Simulation summary

HSE06+SOC run on HgxZn1−xTe (x = 0.3125)–Zn0.5625Mg0.4375Se0.125Te0.875 heterointerface, strained to GaSb (001) finished: conduction band offset of Zn0.5625Mg0.4375Se0.125Te0.875 with respect to Hg0.3125Zn0.6875Te = 0.635 eV, valence band offset of Hg0.3125Zn0.6875Te with respect to Zn0.5625Mg0.4375Se0.125Te0.875 = 0.569 eV, calculated band gap of Hg0.3125Zn0.6875Te = 1.115 eV, calculated band gap of Zn0.5625Mg0.4375Se0.125Te0.875 = 2.320 eV
a dielectric-dependent hybrid+SOC run on β-Ga2O3–β-Al0.75In0.5Ga0.75O3 heterointerface, strained to β-Al0.75In0.5Ga0.75O3 (−201) finished: conduction band offset of β-Al0.75In0.5Ga0.75O3 with respect to β-Ga2O3 = 0.372 eV, calculated band gap of β-Ga2O3 = 4.779 eV, calculated band gap of β-Al0.75In0.5Ga0.75O3 = 4.957 eV
a dielectric-dependent hybrid+SOC run on SrSnO3–LaScO3 heterointerface, strained to LaInO3 (001) (remark: this method failed a lab check: barrier for electrons) finished: conduction band offset of LaScO3 with respect to SrSnO3 = 2.682 eV
a dielectric-dependent hybrid+SOC run on BaTiO3–CaTiO3 heterointerface, strained to AgTa0.25Nb0.75O3 (001) (remark: this method failed a lab check: barrier for electrons) finished: conduction band offset of CaTiO3 with respect to BaTiO3 = 0.405 eV
HSE06+SOC run on InxGa1−xAs (x = 0.5)–HgxCd1−xS (x = 0.5) heterointerface, strained to In0.5Ga0.5As (110) (remark: this method failed a lab check: barrier for electrons) finished: conduction band offset of Hg0.5Cd0.5S with respect to In0.5Ga0.5As = -0.383 eV
HSE06+SOC run on GaAs1−xSbx (x = 0.6875)–InxAl1−xAs (x = 0.5) heterointerface, strained to InP (001) finished: conduction band offset of In0.5Al0.5As with respect to GaAs0.3125Sb0.6875 = -0.091 eV, valence band offset of GaAs0.3125Sb0.6875 with respect to In0.5Al0.5As = 0.868 eV, calculated band gap of GaAs0.3125Sb0.6875 = 0.652 eV, calculated band gap of In0.5Al0.5As = 1.429 eV
HSE06+SOC run on Ge–AlP1−xSbx (x = 0.25) heterointerface, strained to AlP0.75Sb0.25 (110) (remark: this method failed a lab check: barrier for electrons) finished: conduction band offset of AlP0.75Sb0.25 with respect to Ge = -0.222 eV
HSE06+SOC run on Hg0.5625Cd0.4375S0.25Se0.75/MgSe0.75Te0.25 on ZnTe(001) finished: conduction band offset of MgSe0.75Te0.25 with respect to Hg0.5625Cd0.4375S0.25Se0.75 = 1.904 eV, valence band offset of Hg0.5625Cd0.4375S0.25Se0.75 with respect to MgSe0.75Te0.25 = 0.478 eV, calculated band gap of Hg0.5625Cd0.4375S0.25Se0.75 = 0.546 eV, calculated band gap of MgSe0.75Te0.25 = 2.929 eV